[r²SCAN] W in Im-3m, in tension along [110], other stresses relaxed (remark: past the first instability in r2SCAN): min. phonon freq. (22.5% tensile strain, small-supercell q-points, excl. Γ acoustic modes, imaginary if < 0) = -1.53 THz
[r²SCAN] NiAl in Pm-3m, in biaxial tension in (111), equal strains in the plane, free along its normal (remark: past the first instability in r2SCAN): min. phonon freq. (10% biaxial strain, small-supercell q-points, excl. Γ acoustic modes, imaginary if < 0) = -1.56 THz, min. phonon freq. (16% biaxial strain, small-supercell q-points, excl. Γ acoustic modes, imaginary if < 0) = -2.95 THz
[r²SCAN] ruthenium metal in P6₃/mmc, #194, one-dimensional strain normal to (101̄0), laterally clamped: min. phonon freq. (9% tensile strain, small-supercell q-points, excl. Γ acoustic modes, imaginary if < 0) = 2.60 THz, min. phonon freq. (12% tensile strain, small-supercell q-points, excl. Γ acoustic modes, imaginary if < 0) = 1.36 THz
[r²SCAN] gallium(III) oxide in C2/m, #12, β-Ga2O3 type, a > c > b, monoclinic angle 104°, [101̄] tension, other stress components relaxed (remark: past the first instability in r2SCAN): min. phonon freq. (10% tensile strain, small-supercell q-points, excl. Γ acoustic modes, imaginary if < 0) = 2.73 THz
[r²SCAN] rhodium metal in Fm3̄m, #225, under [111] uniaxial tensile stress (remark: run without spin, though a magnetic state lies lower at the highest stress): min. phonon freq. (5% tensile strain, small-supercell q-points, excl. Γ acoustic modes, imaginary if < 0) = 2.75 THz, min. phonon freq. (7.5% tensile strain, small-supercell q-points, excl. Γ acoustic modes, imaginary if < 0) = 1.54 THz
[r²SCAN] copper in Fm3̄m, #225, under [110] uniaxial tensile stress: min. phonon freq. (6.2% tensile strain, small-supercell q-points, excl. Γ acoustic modes, imaginary if < 0) = 1.90 THz
[r²SCAN] molybdenum disilicide in I4/mmm, #139, C11b structure, [001] tension at a constant hydrostatic pressure of 8 GPa, other stress components relaxed, stress and strain relative to the hydrostatic state (remark: past the first instability in r2SCAN): min. phonon freq. (12.5% tensile strain, small-supercell q-points, excl. Γ acoustic modes, imaginary if < 0) = -3.29 THz, min. phonon freq. (15% tensile strain, small-supercell q-points, excl. Γ acoustic modes, imaginary if < 0) = -4.53 THz, min. phonon freq. (17.5% tensile strain, small-supercell q-points, excl. Γ acoustic modes, imaginary if < 0) = -5.31 THz
[r²SCAN] Ta in Im-3m, in tension along [100], other stresses relaxed: min. phonon freq. (15% tensile strain, small-supercell q-points, excl. Γ acoustic modes, imaginary if < 0) = 1.32 THz
[r²SCAN] Au in Fm-3m, in tension along [111], other stresses relaxed (remark: past the first instability in r2SCAN): min. phonon freq. (7.5% tensile strain, small-supercell q-points, excl. Γ acoustic modes, imaginary if < 0) = 0.72 THz, min. phonon freq. (10% tensile strain, small-supercell q-points, excl. Γ acoustic modes, imaginary if < 0) = 0.37 THz, min. phonon freq. (15% tensile strain, small-supercell q-points, excl. Γ acoustic modes, imaginary if < 0) = -0.48 THz
[r²SCAN] titanium disilicide in Fddd, #70, C54 phase, b < a < c, (011)[011̄] shear, all other stress components relaxed: minimum phonon frequency over q-points commensurate with a small supercell at a shear strain of 14% (excluding acoustic modes at Γ, imaginary given as negative) = 2.83 THz, minimum phonon frequency over q-points commensurate with a small supercell at a shear strain of 17.5% (excluding acoustic modes at Γ, imaginary given as negative) = 1.95 THz
[r2SCAN+rVV10] C in P63/mmc, graphitic structure, in tension along [0001], other stresses relaxed: min. phonon freq. (12.5% tensile strain, small-supercell q-points, excl. Γ acoustic modes, imaginary if < 0) = 0.33 THz
[r²SCAN] gallium(III) arsenide in F4̄3m, #216, [111] tensile test at a constant confining pressure of 4 GPa, other stresses relaxed, stress and strain measured from the hydrostatically compressed state: min. phonon freq. (15% tensile strain, small-supercell q-points, excl. Γ acoustic modes, imaginary if < 0) = 2.04 THz
[r²SCAN] tungsten disilicide in I4/mmm, #139, C11b-type structure, compressive loading in the [110] direction, uniaxial stress state (remark: past the first instability in r2SCAN): minimum phonon frequency over q-points commensurate with a small supercell at a compressive strain of 16% (excluding acoustic modes at Γ, imaginary given as negative) = -2.59 THz
[r²SCAN] magnesia in Fm3̄m, #225, shear plane (111), shear direction [11̄0], remaining stresses zero: minimum phonon frequency over q-points commensurate with a small supercell at a shear strain of 14% (excluding acoustic modes at Γ, imaginary given as negative) = 3.45 THz
[r²SCAN] molybdenum in Im3̄m, #229, [100] tensile test at a constant confining pressure of 4 GPa, other stresses relaxed, stress and strain measured from the hydrostatically compressed state: min. phonon freq. (12.5% tensile strain, small-supercell q-points, excl. Γ acoustic modes, imaginary if < 0) = 1.73 THz
[r²SCAN] cobalt disilicide in Fm3̄m, #225, fluorite structure, (001)[110] shear, other stress components relaxed (remark: the structure may change to another form before the highest stress; past the first instability in r2SCAN): minimum phonon frequency over q-points commensurate with a small supercell at a shear strain of 14.9% (excluding acoustic modes at Γ, imaginary given as negative) = -1.77 THz, minimum phonon frequency over q-points commensurate with a small supercell at a shear strain of 21% (excluding acoustic modes at Γ, imaginary given as negative) = -2.67 THz, minimum phonon frequency over q-points commensurate with a small supercell at a shear strain of 35% (excluding acoustic modes at Γ, imaginary given as negative) = -4.55 THz